Q: What does EV93 give for a neutral Se-on-Te antisite (site 5 of 5) in a sheet of Ga₄In₂SeTe₅ (supercell of 36 atoms) (remark: doubtful)?
A: The electron affinity is 3.11 eV.

Q: What does hybrid DFT (HSE06) give for Ge₃Se₃SnTe (010) (Cm) (4.1-Å-thick slab)?
A: The electron affinity is 3.72 eV.

Task: estimate the BLYP result for Pd3PtO2Cl4 (C2/m) (remark: doubtful: it includes the strain energy of another functional's geometry).
Answer: energy of mixing from Pd2OCl2 and Pt2OCl2 in the I41/amd structure -4.874 meV/atom

Task: estimate the DFT (PBEsol) result for Bi substituting for Ge (site 2 of 8) in Ge2Si (P1) (1 in 16) (remark: doubtful).
Answer: substitution energy 1.29 eV

Q: What does MACE-MPA-0 (machine-learned potential) give for FeGe₂NbSc (C2/m)?
A: The bulk modulus is 127 GPa.

Q: What does DFT (PBEsol) give for LaAlGeO5 (C2/c)?
A: The volume is 11.9 Å³ per atom.

Task: estimate the optB86b-vdW+SOC result for Al₅Co₂IrNi₂ (110) (P4mm) (4.1-Å-thick slab) (remark: doubtful: it includes the strain energy of another functional's geometry).
Answer: surface energy 2.23 J/m²

Task: estimate the DFT (r2SCAN) result for a neutral Ti-on-Ba antisite (site 1 of 2) in Ba₃MnO₉Ti₂ (P-3m1) (45 atoms per supercell, pure elements as reference) (remark: doubtful: the cell's symmetry or starting geometry may have kept it from a lower structure).
Answer: formation energy 4.21 eV